According to r²SCAN+rVV10 with HSE06 band edges, antisite S on the Al sublattice (S_Al) in trigonal Al₂Mg₂S₅ (P3̄m1) has a zero phonon line (electron capture at charge 0) of 1.87 eV, a relaxation energy (electron capture at charge 0) of 0.78 eV, a mean phonon energy (electron capture at charge 0) of 36 meV, a lower bound on the Huang Rhys factor (electron capture at charge 0) of 21.5, a classical barrier to nonradiative capture (electron capture at charge 0) of 0.38 eV and an emission peak if radiative (electron capture at charge 0) of 1.09 eV.